Formula, System, Theory, Remark, Activation barrier (from the adsorbed state) [eV], Transition-state energy (relative to the separated reactants) [eV], Reverse barrier (from the adsorbed products) [eV], "Overall barrier (largest rise from any state to a later one, desorption included) [eV]"
α-cristobalite SiO₂(101) with a single-silanol surface concentration of 4.9 × 10¹⁴ cm⁻², "reaction O-AlMeCl* + H2 → O-AlHCl* + CH4 (co-reactant's ligand exchange; following O-H* + AlMe2Cl → O-AlMeCl* + CH4; the grafted Al is bonded to one O and one OH of the surface), 1.63 nm² surface cell", RPBE//r2SCAN+rVV10, r2SCAN+rVV10 missed its lab check on barriers, 1.94, 1.98, 2.20, 1.98